Simulation summary

According to revPBE, Li2CuSb (space group F-43m) (+1% biaxial strain in the (001) plane) has a min. optical phonon freq. at Γ (imag. as negative) of 110.5 1/cm.